Crystal & System & Theory & Remark & log10 of the forward rate constant (s⁻¹) at 25 °C, starting from the adsorbed reactant & log10 of the forward rate constant (s⁻¹) at 250 °C, starting from the adsorbed reactant & log10 of the forward rate constant (s⁻¹) at 600 °C, starting from the adsorbed reactant \\
\hline
amorphous Si$_{3}$N$_{4}$ functionalized with NH$_{2}$ (4.3/nm²) and NH (4.3/nm²) & etch step (*N)3SiF + HF(g) + HF(g) → (*N)2SiF2 + *NH + HF(g) (HF breaking the Si-N back bond, with a second HF as the proton's relay), fourfold-coordinated Si, initially 1.61 Å from F and 1.74/1.74/1.75 Å from its N neighbors, 1.74 Å bond dissociates, 1.16 nm² simulation cell & transition-state theory on HSE06-D3(BJ)//r2SCAN+rVV10 & r2SCAN+rVV10 missed its lab check on barriers; a barrierless path may exist; a higher saddle may lie on the way; a lower path may exist; a proton is already shared or passed in the adsorbed state; its edge-sharing tetrahedra may be unusually reactive; one patch of a glass that a learned potential made; one site of one small amorphous model; the surface is metastable, as it has a lower form & -27.0 & -9.7 & -0.5 \\